With r2SCAN+U, with Eu²⁺ and U = 5 eV, we obtain for SrEuZr2O6 (Imm2) an Eg (r2SCAN+U, 4f electrons included) of 1.95 eV.

With DFT-r2SCAN, we obtain for ThNi2H6 (P6/mmm) a formation enthalpy of -0.4 eV per atom.

Calculations on MnCrO3 (Cc) with r2SCAN+U yield a formation enthalpy of -2.2 eV per atom.

With DFT-r2SCAN, we obtain for LuRuO4 (P2/c) a site magnetic moment (max.) of 1.36 Bohr magnetons, a magnetic polarization J of 0.00 T and a FM stabilisation energy against the most favourable competing order of -158 meV per magnetic atom.

With DFT-r2SCAN, we obtain for Rh2CuSi (Pnma) a calculated bandgap of 0.0 eV.

Calculations on YPt2Sn (P63/mmc) with DFT-r2SCAN yield a modulus of rigidity of 54.1 GPa and an E of 144 GPa.

With r2SCAN+rVV10, we obtain for KTaN2 (P2_12_12_1) a net magnetic moment μ of 0.0 μB/atom.

With r2SCAN+D3, we obtain for ZrI2 (Cm) a formation enthalpy of -1.0 eV per atom. As measured, ZrI2 (phase not stated) has a formation enthalpy of -259 kJ/mol (298 K).